Computed values

compound	space group	theory	bulk over shear modulus	longitudinal sound speed [km/s]	transverse sound speed [km/s]	mean sound speed [km/s]	Debye temperature [K]	minimum lattice thermal conductivity [W/(m K)]
BaIn(BF4)F2	No. 1	DFT (r2SCAN)	2.04	3.04	1.65	1.84	218	0.56